DFT results

compound & space group & case & method & result \\
\hline
Mg2Pt2AlGa & P-6m2 & 1 + 1 superlattice & WC+SOC & theoretical band gap 0.00 eV \\
AgCsF$_{5}$K & No. 47 & 1/1 superlattice & r2SCAN meta-GGA & mean distance from K to its 10 nearest neighbours 2.940 Å \\